DFT results

r2SCAN, for the best-conducting or the mean polarisation gives orthorhombic Li3Mg3Pd3Si2P (#44) (remark: above a zero of ε1 at 1.71 eV that is too damped to count) a lowest plasmon energy for the electric field along the most conductive direction or averaged over directions of 16.08 eV.